Computed values

Within DFT (r2SCAN), BaO8P2Pd [R-3, no. 148] (for T = 300 K) is found to have a median phonon mean free path for heat conduction of 27 nm, a median vg (heat carriers) of 2.7 km s⁻¹ and a median lifetime of the phonons responsible for heat conduction of 8.2 ps.

Cl2NbSe2 [P-1, no. 2] (for T = 300 K) was studied in r2SCAN+rVV10, where its median phonon mean free path for heat conduction equals 56 nm, its median vg (heat carriers) equals 2.5 km s⁻¹ and its median lifetime of the phonons responsible for heat conduction equals 19 ps.